Computed values

interstitial Cr solute atom in hydrogen-containing amorphous silicon nitride (SiN:H, 20% H), charge +3 e, most stable site in each amorphous cell, cell-averaged
functional: DFT-r2SCAN
remark: this method missed its lab check; the glass is a bond-switching model; the guest binds to a flaw of the glass in some cells
distance from Cr to its nearest neighbor: 1.84 Å

GaAs (gallium arsenide) (F-43m, #216), substitutional Cr on the Ga site at the Ga core of the undissociated 60° dislocation, Burgers vector 1/2⟨110⟩, line along ⟨110⟩, glide plane (111), core structure: glide set, with a 5/7 ring and a single period, one defect per 16.0 Å of line
functional: DFT-r2SCAN
nearest-neighbor distance of Cr at the dislocation core, charge state -1: 2.47 Å
q_Löwdin(Cr) at the dislocation core, defect charge q = -1: 0.85 e
Hirshfeld magnetic moment of Cr at the dislocation core in charge state -1: 3.61 μ_B
distance of the lowest-energy site from the dislocation core centre, charge state -1: 3.2 Å
excess Voronoi volume of its most stable site in the clean dislocation core, for charge state -1: -1.1 %